When EuTl3 (space group No. 194) is calculated with r2SCAN+rVV10, the net magnetic moment is 0.0 μB per atom. We ran DFT-r2SCAN on He in an interstitial position in Zr3N (space group No. 167) and found that its binding energy of one added He atom is -2.46 eV, its volume that one added He atom takes up is 5.2 Å³ and its change of the cell's net moment with one He atom added is 0.00 μB. When Ba7MgTa16O48 (space group No. 8) is calculated with B3LYP, the density is 6.72 g/cm³ and the energy above competing phases is 21 meV/atom. When the (213) surface of KGa3Ge (space group I4mm) is calculated with r2SCAN+rVV10, the surface energy is 0.8 J/m². When the (100) facet of Sc7In8TiSe16 (space group No. 12) is calculated with DFT-r2SCAN, the surface energy is 0.4 J/m². When Sr5Sn2As6 (space group No. 55) (carriers: electrons) is calculated with HSE06 with spin-orbit coupling where it matters, over all directions, the mean electron effective mass is 0.17 electron masses. When InGaSeS2 (space group No. 36) is calculated with DFT-HSE06, the formation energy is -0.7 eV per atom. When orthorhombic LaFeO3 (space group Pnma) is calculated with DFT-r2SCAN, the net magnetic moment is 0.0 μB per atom. Measurements on it find a saturation moment per atom of 0.0088 μB (orthorhombic perovskite, single crystal, in a saturating field, weak ferromagnetic moment of canted antiferromagnet). We ran an estimate of Ce³⁺'s light (r2SCAN+U ΔSCF and a learned potential's force constants) on HeLu2Hf2O7 (space group No. 227) and found that its estimated Stokes shift of Ce³⁺ is 0.19 eV and its estimated width of each of Ce³⁺'s two emission bands at 300 K is 170 meV. We ran r2SCAN+rVV10 on Sc5C (space group No. 166) and found that its formation energy is -0.3 eV per atom. We ran DFT-r2SCAN on Sc3MgIr4 (space group R-3m) and found that its elongation of the equilibrium shape is 1.01, its flatness of the equilibrium shape is 1, its mean surface energy of the equilibrium shape is 2.21 J/m², its formation energy of a 5 nm particle is -0.684 eV per atom and its sphericity of the equilibrium shape is 0.96. We ran r2SCAN0 on Pd8Pt7NbF48 (space group No. 148) (remark: the magnetic order is undecided) and found that its largest atomic moment is 1.51 μB, its magnetisation is 0.20 T and its lead of parallel spins over the best other order is 4 meV per magnetic atom. When Bi2AsTe (space group No. 166) is calculated with r2SCAN+rVV10, the shear modulus is 14 GPa and the Young's modulus is 40 GPa. When Ni7GaSi16 (space group No. 225) is calculated with DFT-r2SCAN, the shear modulus is 41 GPa and the Young's modulus is 113 GPa. When LiInO2 (space group No. 166) is calculated with DFT-r2SCAN, the density is 5.86 g/cm³, the energy above competing phases is 18 meV/atom and the cohesive energy is 4.35 eV/atom. When Y4Cd3In (space group R-3m) is calculated with r2SCAN+rVV10, the elongation of the equilibrium shape is 1, the flatness of the equilibrium shape is 1, the mean surface energy of the equilibrium shape is 1.27 J/m², the formation energy of a 5 nm particle is -0.211 eV per atom and the sphericity of the equilibrium shape is 0.96. When Sc2NbNi9 (space group P4/mmm) is calculated with DFT-r2SCAN, the density is 8.04 g/cm³, the energy above competing phases is 5 meV/atom, the cohesive energy is 5.05 eV/atom and the states at Fermi level is 0.34 per eV per atom. When SrTl2 (space group P63/mmc) is calculated with DFT-r2SCAN, the formation energy is -0.4 eV per atom. When the (0001) facet of AlB2-type MnB2 is calculated with DFT-r2SCAN (remark: on (0001), O next to Mn, H to B and Mn), the barrier to splitting gaseous H2O in r2SCAN is 0.13 eV, the barrier to splitting adsorbed H2O in r2SCAN is 0.75 eV and the transition-state energy for splitting H2O in r2SCAN is 0.133 eV. When Hf3Fe2Si3 (space group Cmcm) is calculated with DFT (LDA), the shear modulus is 105 GPa and the Young's modulus is 267 GPa. When the (001) facet of ErFe2Si2 (space group No. 139) is calculated with DFT-r2SCAN, the surface energy is 2.0 J/m². When Cu3TaTeS3 (space group No. 160) is calculated with DFT-HSE06, the calculated least direct gap is 3.12 eV, the calculated band gap with spin-orbit coupling is 2.40 eV, the density is 5.38 g/cm³ and the energy above competing phases is -5 meV/atom. We ran r2SCAN+rVV10 on the (001) surface of InSbS4 (space group P2/m) and found that its ionization potential is 6.6 eV. When N in an interstitial position in Ti2S (space group No. 58) is calculated with DFT-r2SCAN, the binding energy of one added N atom is 3.51 eV, the volume that one added N atom takes up is 2.3 Å³ and the change of the cell's net moment with one N atom added is 0.00 μB.